crystal & symmetry & system & theory & remark & E$_{ads}$(S) from RPBE [eV] \\
\hline
TiTa$_{6}$V$_{12}$WS$_{38}$(0001) & P3 & - & RPBE & relaxed again into space group P-3 & -1.92 \\
IrPd2Sb3 & Pnma & slab: large & RPBE & +0.00 eV on another face & -0.26 \\